an extra Ru atom in amorphous Ti35Al15N50 (relaxed from the largest voids, mean over sites) was studied in r2SCAN (remark: a learned potential made the glass), where its Bader charge of Ru (at the easiest hop's saddle) equals -0.44 e, its Bader volume of Ru (at the easiest hop's saddle) equals 20.4 Å³, its magnetic moment of Ru (at the easiest hop's saddle) equals 0.1 μB and its distance from Ru to its nearest atom (at the easiest hop's saddle) equals 2.08 Å.
Within LAK on r2SCAN geometries, an In atom (neighbours O at 2.12, 2.14, 2.16, 2.17 and 2.32 Å; nearest metal Zn at 3.07 Å; 5.14 Å from the defect) at an O vacancy holding one H (charge 0; as H on metal; the missing O was bonded to 4 In; nearest metals In at 2.1 Å, In at 2.2 Å, In at 2.6 Å, In at 2.7 Å and Ga at 3.6 Å) in InGaZnO4 in a low-density amorphous state at 5.53 g/cm³ (remark: a learned potential made the glass; this form is never the stable one in HSE06) is found to have a net s spin on the atom (in its PAW sphere) of 0.000 electrons, a net p spin on the atom (in its PAW sphere) of -0.001 electrons and a net d spin on the atom (in its PAW sphere) of 0.000 electrons.
Within RPA@PBEsol//r2SCAN+rVV10, acetic acid adsorbed on Mo(110), with half a layer of O in threefold hollows (2×1) (coverage 0.89 per nm², intact) (remark: not checked against measurements) is found to have an adsorption energy (negative if bound) of -1.16 eV.
the gas-phase oxidative addition Mo(C6H6)(CO)2 + SiH4 → MoH(C6H6)(SiH3)(CO)2 was studied in PW6B95-D3(BJ)//ωB97X-D3(BJ) (remark: the same calculation in ωB97M-V missed its lab check on transition metals' reaction enthalpies; the bond is only partly broken in the product), where its reaction enthalpy at 298 K equals -125.8 kJ/mol.
loss of Br⁻ from gaseous PH2Br⁻ to give PH2 was studied in ωB97M-V//ωB97X-D3(BJ) (remark: not checked against measurements), where its dissociation energy at 0 K equals 0.38 eV.
a Mo vacancy near the interface of h-BN on monolayer MoS2 (3.1 Å into the monolayer MoS2 from interface 2, at a site bonded to 6 S) was studied in HSE06+D3(BJ) (remark: one site in one model; the carrier is trapped on other atoms nearby; not converged with the cell's size; a broken-symmetry spin state; this method missed its lab check), where its transition level above valence band of h-BN (0/-1) equals 1.34 eV, its transition level below conduction band of h-BN (0/-1) equals 4.19 eV, its transition level above valence band of monolayer MoS2 (-1/-2) equals 1.66 eV, its transition level below conduction band of monolayer MoS2 (-1/-2) equals 0.46 eV, its transition level above valence band of h-BN (-1/-2) equals 2.07 eV and its transition level below conduction band of h-BN (-1/-2) equals 3.46 eV.
Within r2SCAN+rVV10, a surface O atom (bonded to Si, and to Ru of the adsorbate; accepting an H bond from O; 0.5 Å below the adsorbate-free surface's top heavy atom) beside the adsorbed product of the step O-H* + Ru(EtCp)(dmpd) → O-Ru(EtCp)* + Hdmpd (dmpd = 2,4-dimethylpentadienyl) on (101)-oriented α-cristobalite SiO2 with a single-silanol surface concentration of 4.9 × 10¹⁴ cm⁻² (coverage 0.61 per nm²) (remark: the product may have lower forms) is found to have a bond length O-Si of 1.59 Å, a bond length O-Ru (to the adsorbate) of 2.06 Å and a hydrogen-bond length from H to its acceptor (accepted from O) of 2.05 Å.
orthorhombic Pca2_1 Hf0.5Zr0.5O2 with Gd and Ga on 6.25% and 6.25% of the cation sites and compensating V_O on 3.12% of the O sites (stress-free, one quasi-random Hf14Zr14Gd2Ga2O62 cell, single domain, axis 1 the long one and 3 along the polarization as counted from fluorite) was studied in r2SCAN+rVV10 (remark: not checked against measurements), where its elastic constant C11 equals 349 GPa, its elastic constant C22 equals 386 GPa, its elastic constant C33 equals 380 GPa, its elastic constant C23 equals 132 GPa, its elastic constant C13 equals 118 GPa and its elastic constant C12 equals 143 GPa.
A freestanding 0.78 nm thick membrane with (001) surface orientation, made of MoSi2 (moly disilicide) (I4/mmm) (6 atomic layers, both faces Si-terminated and cut 1.29 Å above the next Mo layer, with 9.7 H atoms/nm² adsorbed in an ordered layer on the top face, 300 K, current along [010]) was studied in r2SCAN (remark: not checked against measurements; for the clean film: very sensitive to the Fermi level), where its ratio to the clean film's ballistic conductance (along the same crystal direction) equals 1.82.
Within rev-vdW-DF2, an ordered monolayer of the sulfonic acid C8H18O3S (R-SO3H → RSO3* + H*, R = octyl, H* on a surface anion) on bare monoclinic WO3(001) (3.69 molecules per nm², 2 per cell) is found to have a number of gauche bonds in the tails of 0 per cell, a mean number of bonds to the surface of 1 per molecule and a mean bond length from the molecule's O to the surface's W of 2.08 Å.
Within r2SCAN+rVV10, AsH3 adsorbed on the clean Si-Co-Si-terminated CoSi2(111) surface (coverage 0.91 per nm², intact) is found to have a deformation energy of the surface of 0.27 eV, a deformation energy of the adsorbate of 0.11 eV, an interaction energy of the deformed adsorbate and surface of -1.66 eV, a nonlocal dispersion term of the adsorption energy of -0.24 eV, a zero-point energy change on adsorption of 0.09 eV and a highest harmonic wavenumber of the adsorbate of 2190 cm-1.
Within r2SCAN ΔSCF on r2SCAN+rVV10 geometries, a Si atom (in C5H13O2Si; bonded to 2 O and C, and to 2 O of the surface) of the adsorbed product of the step O-H* + Si(nPr)(OMe)3 → O-Si(nPr)(OMe)2* + MeOH on hydroxylated m-HfO2(-111) with terminal and bridging OH coverages of 2.3 and 2.3 nm⁻² (coverage 0.76 per nm²) (remark: not checked against measurements; the product may have lower forms) is found to have a core-level Si 2p3/2 binding-energy shift (relative to Si bonded to 3 O and C in gaseous Si(nPr)(OMe)3) of -0.34 eV, an initial-state part of the Si 2p3/2 shift (relative to Si bonded to 3 O and C in gaseous Si(nPr)(OMe)3) of 1.09 eV and a final-state (screening) part of the Si 2p3/2 shift (relative to Si bonded to 3 O and C in gaseous Si(nPr)(OMe)3) of -1.43 eV.